DFT results

crystal  case  method  remark  mean Br-C ICOHP for added Br bonded to 1 C [eV]  average covalent bond order ICOBI between Br and C for newly added Br bonded to 1 C
Br-covered 4H-SiC(11-20) (bare starting surface, 1.9 Br nm⁻²)  1.07 nm² slab cell  r²SCAN+rVV10  from a provisional projection  -6.02  0.92